DFT results

[ωB97M-V//ωB97X-D3(BJ)] intermediate species in the vapor-phase ligand exchange of MoO₂F₂ with BH₃ producing MoH(O)₂F and BH₂F, singlet, with both the reactant and the product bonds (remark: not checked against measurements): enthalpy change from the free reactants at 298 K = -57.3 kJ/mol
[ωB97X-D3(BJ)] InF₃ + SiCl₃ → InF₂ + SiCl₃F (abstraction, gas phase): q_Hirshfeld(In) in product 1 = 0.71 e, r(Si–F) for the bond formed in the second product = 1.58 Å, Mayer bond order (MBO) of the newly formed Si–F bond in the second product = 1.18, net charge on Si in the second product from Hirshfeld population analysis = 0.42 e
[RPBE on rescaled rev-vdW-DF2 geometries] substitutional In at the Co site 0.1 Å below the Co/Si-terminated CoSi(100) surface, In does not stay on-site when relaxed (remark: the same calculation in rev-vdW-DF2 missed its lab check on pure metals): energy of segregation from the corresponding site 4.3 Å deep to this site (negative if favorable) = -3.81 eV
[rev-vdW-DF2//r2SCAN+rVV10] Ru(0001), with a quarter layer of O in hcp hollows (2×2), reaction Ru(dmbd)(CO)3 → C9H9O3Ru* + H* (dissociative adsorption; dmbd = 2,3-dimethylbutadiene), 1.01 nm² cell (remark: r2SCAN+rVV10 missed its lab check on barriers; a higher saddle may lie on the way): E_a (relative to the adsorbed state) = 1.78 eV, ΔE_TS with reactants at infinite separation as reference = -1.31 eV, reverse activation energy = 0.25 eV